DFT results

RPBE//rev-vdW-DF2 gives the reaction (Cp)* → cyclo[CCHCHCHCH]* + H* on Si-terminated IrSi(011) (axes b < a < c) (remark: not checked against measurements) a ΔEr (each adsorbed species calculated separately) of 0.39 eV.